DFT results

Mo8Ru (I4/mmm, no. 139), neutral Ru-on-Mo antisite (RuMo) (next to 8 Mo), Ru-rich limit, 27-atom supercell | HSE (remark: doubtful: it includes the strain energy of another functional's geometry) | formation energy 0.83 eV
TaNiSi (Pnma, no. 62), neutral Ni-on-Ta antisite (NiTa), 24-atom supercell, referenced to the pure elements | r²SCAN | formation energy 1.57 eV
ordered In0.625Ga0.375Te (I4/mmm, no. 139), neutral In vacancy defect (VIn) (site 1 of 2), 32-atom supercell, referenced to the pure elements | DFT-LDA (remark: doubtful: it includes the strain energy of another functional's geometry) | formation energy 0.91 eV
NaLiTa2S4 (P-3m1, no. 164), neutral Ta-on-Na antisite (TaNa), 72-atom supercell, referenced to the pure elements | MACE-MPA-0 (machine-learned potential) | formation energy 3.89 eV